Calculated properties

Task: estimate the ωB97M-V/SMD//B3LYP-D4 result for the first transition state in the aqueous cleavage of the Si-O bond of Si(OH)3-OC2H5 (a cluster model of deposited SiO2) by HF with H3O⁺ (3 further explicit waters, etchant at 1 mol/L, its parts already together, associative path; at this point: Si-F forms and 3 H transfers).
Answer: WBI of the Si–O bond to the leaving group 0.60, central Si atomic charge (IAO) 1.91 e, IAO atomic charge on the departing O atom -0.70 e and Wiberg bond index of the forming Si–F bond 0.20

Task: estimate the G0W0@ωB97X-D3(BJ)//ωB97X-D3(BJ) result for gaseous SnH3(OH) (name: trihydrido(hydroxo)tin) (remark: not checked against measurements).
Answer: binding energy of occupied level 2 counted down from the HOMO, degenerate levels counted once 11.8 eV, binding energy of occupied level 3 counted down from the HOMO, degenerate levels counted once 12.6 eV, binding energy of occupied level 4 counted down from the HOMO, degenerate levels counted once 12.7 eV, binding energy of occupied level 5 counted down from the HOMO, degenerate levels counted once 15.5 eV, binding energy of occupied level 6 counted down from the HOMO, degenerate levels counted once 17.9 eV and binding energy of occupied level 7 counted down from the HOMO, degenerate levels counted once 30.1 eV

Q: What does optB88-vdW//rev-vdW-DF2 give for the reaction (MeCp)* → cyclo[C(CH2)CHCHCHCH]* + H* on Si-terminated ZrSi2(021) (axes c < a < b) (remark: not checked against measurements)?
A: The reaction energy with each species adsorbed separately is -0.36 eV.

Q: What does a mean-field microkinetic model on RPBE//rev-vdW-DF2 (worse than guessing on published processes) give for thermal ALD of Ti5Si3 on Si/Ti-terminated Ti5Si3(0001) using Ti(C6H6)2, SiCl4 and H2 in sequence (doses: 10 Pa for 2 s then 100 Pa for 10 s then 100 Pa for 10 s, with 5 s purges) (remark: this model missed its lab check; growth from the precursor alone may be false; the model has no sink for the precursor's carbon, so any that stays limits growth; some by-products' volatility is assumed; etching, with solid C favoured; that may be false, as this functional puts deposition too far uphill)?
A: The net GPC (Si, 400 °C) is -0.73 atoms/nm² and the net GPC (Ti, 400 °C) is -1.2 atoms/nm².

Task: estimate the PBEsol (partly with r2SCAN force constants) + T-matrix and Boltzmann transport result for a Mg_Zn center in zinc-blende ZnTe (1e20 neutral defects per cm³ at 300 K, in the relaxation time approximation) (remark: the same calculation in r2SCAN missed its lab check; the change in the bonds probably reaches beyond the atoms calculated).
Answer: frequency below which phonons contribute 50% of κL 0.90 THz and Λph at 50% cumulative κph 490 nm

Q: What does HSE06 (relaxed in HSE06) give for interstitial O in amorphous In-Ga-Zn oxide (In:Ga:Zn = 3:1:1) (at a site where it rests at charge 0 as a peroxide ion, with O bonded to Zn at 1.97 Å, Ga at 2.04 Å, and O bonded to In at 2.09 Å, In at 2.19 Å) (remark: a learned potential made the glass; not checked against measurements, and a related check on crystals missed; the RPA puts such levels lower in energy; one site in one model; includes a lasting rearrangement of the glass)?
A: The (2-/0) defect level below the bottom of the conduction band is 0.51 eV.

Q: What does harmonic transition-state theory on RPBE//rev-vdW-DF2 give for Al(CH3)BrCl* → Al(CH3)Cl* + Br* on D0₂₃-ZrAl3(110), Al-terminated?
A: The log10(kf/s⁻¹) at 200 °C is 11.9, the log10(kf/s⁻¹) at 300 °C is 12.0, the log10(kf/s⁻¹) at 400 °C is 12.1, the log10(k_rev/s⁻¹) at 300 °C, per site at unit coverages is 10.6 and the log₁₀ of the surface reaction probability per collision from the gas phase at 300 °C is 0.0.

Task: estimate the r2SCAN + harmonic transition-state theory result for C migration by the interstitial mechanism in RuTi in Pm-3m (under 1 bar each of CH4 and H2, as if the solution stayed dilute and no compound formed) (remark: not checked against measurements).
Answer: log10 permeability in atoms/(m·s) at 100 °C -29.1, log10 permeability in atoms/(m·s) at 400 °C -3.8 and log10 permeability in atoms/(m·s) at 800 °C 8.3

Q: What does PBEsol on r2SCAN geometries give for La solute in ruthenium monosilicide (RuSi) in Pm-3m (chemical potentials bounded by the elemental phases or spontaneous vacancy formation, competing compounds not considered) (remark: the same calculation in r2SCAN missed its lab check)?
A: The Q (V_Si mechanism, equilibrium, Ru-rich, from the most stable site) is 1.58 eV and the equilibrium Ea for Si-vacancy-assisted diffusion from the ground-state site, Si-rich is 2.50 eV.

Q: What does HSE06 at r2SCAN's lattice give for As on Ga's site next to Si on Ga's site in zinc-blende GaAs in F-43m (charge +1, Cs symmetry, local vibrational mode: the 2nd highest of 3) (remark: the cell may be too small)?
A: The harmonic frequency calculated in the 64-atom host supercell with one k-point is 392 cm-1.

Task: estimate the PBEsol on r2SCAN+rVV10 geometries result for a slab model of the orthorhombic Pca21 Hf0.5Zr0.5O2 (101) surface (free-standing, 8 cation layers) (polar axis along c, alternating Hf and Zr planes, 1 HF adsorbed per 37 Å² surface cell on each side) (remark: not checked against measurements; includes the effect of the field from its faces' net charge; the bare film is only metastable; it may have no barrier to the lower form; only metastable).
Answer: adsorption energy per HF relative to the bare film (negative if favorable) -2.724 eV

Q: What does binary-encounter-Bethe (BEB) theory on G0W0 levels//ωB97X-D3(BJ) give for gaseous As(OH)(OiPr)2 (name: hydroxydiisopropoxyarsine) (remark: not checked against measurements)?
A: The total electron impact ionisation cross-section at 70 eV is 26.1 Å², the total electron impact ionisation cross-section at 100 eV is 25.7 Å², the total electron impact ionisation cross-section at 200 eV is 20.7 Å², the total electron impact ionisation cross-section at 500 eV is 12.3 Å² and the total electron impact ionisation cross-section at 1000 eV is 7.50 Å².

Q: What does DD-PBE0 on HSE06 geometries give for N on O's site in ZrSiO4 in I41/amd (charge +2, spin 1/2, about C1 symmetry, nucleus: O with 1 Si at 1.60 Å and 2 Zr at 2.15 to 2.35 Å, 2.5 Å from the atom with the most spin) (remark: a lower, rearranged state exists)?
A: The isotropic part of the ¹⁷O hyperfine tensor is -5.85 MHz, the axial component of the ¹⁷O hyperfine tensor, (A∥ − A_iso)/2 is -8.17 MHz, the ¹⁷O NQCC is -2.96 MHz and the Voronoi spin population of the atom is 0.045 electrons.

Task: estimate the harmonic transition-state theory on r2SCAN+rVV10//rev-vdW-DF2 result for the reaction IrCl3* → IrCl2* + Cl* on Ir(111) precovered with 7.8 Si per nm² (1.03 nm² cell) (remark: the same calculation in rev-vdW-DF2 missed its lab check on clean surfaces' barriers; the surface itself rearranges; a pose with a barely broken bond is lower; an adsorbed state may be short-lived; it may split as it lands; may be too fast, as any rise to the separated fragments isn't counted).
Answer: log10(kf/s⁻¹) at 200 °C 11.7, log10(kf/s⁻¹) at 300 °C 11.9 and log10(kf/s⁻¹) at 400 °C 12.0

Task: estimate the optB86b-vdW on r2SCAN geometries result for Ag migration by the vacancy mechanism in Ni2Si in Pnma (on Ni's site, paired with a vacancy of Ni, axes b < a < c) (remark: the same calculation in r2SCAN missed its lab check).
Answer: activation energy of diffusion at a fixed vacancy concentration 1.01 eV

Task: estimate the r2SCAN+rVV10 result for a surface O atom (bonded to 2 Hf, and to C of the adsorbate; level with the adsorbate-free surface's top heavy atom) beside intact adsorbed acetone on bare (-111) surface of monoclinic HfO2 (0.76 nm⁻² coverage) (remark: a bond of the surface opens).
Answer: d_min(O–Hf) 2.14 Å, largest bond length d(O–Hf) 2.21 Å and length of the O-C bond to the adsorbed species 1.47 Å